First-principles data

[r2SCAN meta-GGA] cubic niobium mononitride (remark: doubtful): near-Fermi-level density of states (DOS, window half-width ≈ 0.4 eV) = 0.511 states/eV per atom
[PBE0] InAl4P3As2 (space group Cm): computed width of the largest electronic gap close to E_F = 2.713 eV, computed energy separation between the highest filled and lowest empty states = 2.713 eV
[SevenNet-0 (machine-learned potential)] chalcopyrite cadmium silicon diarsenide: formation energy = -0.14 eV atom⁻¹ [experiment: formation enthalpy -74.5 kJ/mol]
[rVV10+U] ScBiSTe2, freestanding sheet (remark: doubtful): electron affinity (EA) = 5.14 eV
[PET-MAD-S 1.6+D3(BJ) (machine-learned potential)] Ba4Zr3TiO12 (space group Im-3m): volume = 14.2 Å3/atom
[GGA-PBE] Hf3As2S3 (space group P-62m, hexagonal), Ge_As defect, 1 in 6: substitutional energy = 1.07 eV
[optB88-vdW] NbW3Se8 (niobium tungsten selenide) (space group Pmm2, orthorhombic), P_Se defect (site 1 of 4), 12.5% P: near-Fermi-level density of states (DOS, window half-width ≈ 0.4 eV) = 0.474 states/eV per atom
[PET-MAD-S 1.6 (machine-learned potential)] Ga2NP (space group P3m1, trigonal), (11-20) surface plane, 7.0 Å film: surface formation energy = 0.45 J m-2
[GGA-PBEsol] rock-salt ZnO (space group Fm-3m), (001) surface, 8.5 Å film: ionization potential = 5.20 eV [experiment: ZnO (P63mc): ionisation energy 7.82 eV (photothreshold)]
[PBE+D3(BJ)-ATM] RuTi2CN2 (space group Imm2, orthorhombic): computed energy band gap = 0.00 eV
[GGA-PBE] fluorite-type lutetium dihydride (space group Fm-3m, cubic): near-Fermi-level density of states (DOS, window half-width ≈ 0.2 eV) = 0.191 states/eV per atom, ⟨v_F⟩ = 7.234 10⁵ m/s
[PBE+D3(BJ)] SnTiS3Se (space group P3m1, trigonal), Sb_Sn defect, 1 in 4 (remark: doubtful: the moment doesn't fit the electron count, so bands are partly filled on this k-mesh): net spin magnetic moment per cell = 0.555 μ_B, largest on-site spin moment = 0.064 μ_B
[DFT-LDA] cubic aluminium nitride (space group F-43m, cubic), (110) surface plane, 13.8 Å film: surface formation energy = 2.61 J m-2
[GGA-PBE] ordered Al0.5Ga0.5H3 (space group Imma, orthorhombic): computed width of the largest electronic gap close to E_F = 1.115 eV, computed energy separation between the highest filled and lowest empty states = 1.115 eV
[GGA-PBEsol] Hg3SeTe2 (space group P3m1), (11-20) surface, 9.0 Å film: ionization potential = 5.03 eV
[GGA-PBEsol] HFeSe2 (space group Pnma, orthorhombic), (100) surface plane, 17.9 Å film (remark: doubtful): near-Fermi-level density of states (DOS, window half-width ≈ 0.2 eV) = 0.708 states/eV per atom
[DFT-LDA] rutile ruthenium oxide, (001) surface plane, 6.2 Å film: near-Fermi-level density of states (DOS, window half-width ≈ 0.2 eV) = 0.589 states/eV per atom
[GGA-PBEsol] AlAs (space group Pa-3), (001) surface, 10.4 Å film: ionization potential = 5.37 eV [experiment: AlAs (F-43m): ionisation energy 6 eV]
[SCAN] intermetallic IrCu6Al (space group R-3m, rhombohedral), Sn_Al defect, 1 in 4: near-Fermi-level density of states (DOS, window half-width ≈ 0.4 eV) = 0.480 states/eV per atom
[GGA-PBEsol] AgCuPdSn (space group Pmn21), (100) surface, 4.5 Å film: surface formation energy = 1.02 J m-2
[PET-OMat-S (machine-learned potential)] AgCrSe2 (space group R3m), (11-20) surface, 3.8 Å film: surface formation energy = 0.28 J m-2
[GGA-PBE] Nb2O5 (niobia) (space group Pmmn, orthorhombic): computed direct band gap = 2.672 eV [experiment: Nb2O5 (orthorhombic, Pbam): band gap 3.5 eV]
[GGA-PBEsol] AlGa2N2As (space group P3m1, trigonal), C_N defect (next to 4 Ga), 1 in 8: lattice parameter along the a axis = 3.377 Å, c-axis lattice parameter = 8.798 Å, mean dopant–neighbour distance over the 4 closest atoms = 1.985 Å, relative variation of the volume per atom = -0.246 %
[SevenNet-l3i5 (machine-learned potential)] CaF2-type platinum dialuminide, Sn_Al defect, 1 in 16: substitutional energy = 0.52 eV
[PET-MAD-S 1.6 (machine-learned potential)] ordered Sc0.25In0.25Al0.125Ga0.375N (space group C2/m, monoclinic): volume = 10.5 Å3/atom
[PBE+D4] As4P3I3 (space group Cm, monoclinic), freestanding sheet, 2 layers (remark: doubtful): ionization potential = 5.23 eV
[SevenNet-l3i5 (machine-learned potential)] FeCoB2 (iron cobalt boride) (space group Amm2, orthorhombic), (010) surface plane, 5.7 Å film: surface formation energy = 2.74 J m-2
[GGA-PBE] Mo (molybdenum) (space group Im-3m, cubic), (110) surface plane, 6.7 Å film: near-Fermi-level density of states (DOS, window half-width ≈ 0.2 eV) = 1.008 states/eV per atom
[GGA-PBE] Al3Sb2As (space group P3m1, trigonal), Sn_Al defect (next to 1 As and 3 Sb), 1 in 12: lattice parameter along the a axis = 4.321 Å, c-axis lattice parameter = 10.54 Å, mean dopant–neighbour distance over the 4 closest atoms = 2.787 Å, relative variation of the volume per atom = 2.009 %
[LAK] NaBiS2, (11-20) film, about 8 Å thick ({110} on the underlying cubic axes), with Sb for the outermost Bi: electron affinity (EA) = 2.82 eV
[PBE+D3(BJ)] WMoS3Se (space group P3m1), neutral Mo vacancy, 24-atom cell (remark: doubtful: the moment doesn't fit the electron count, so bands are partly filled on this k-mesh): net spin magnetic moment per cell = 1.125 μ_B, largest on-site spin moment = 0.144 μ_B
[r2SCAN meta-GGA] tetragonal ZrOS (space group P4/nmm), neutral Zr vacancy, 24-atom cell, from the pure elements: ΔE_f = 11.53 eV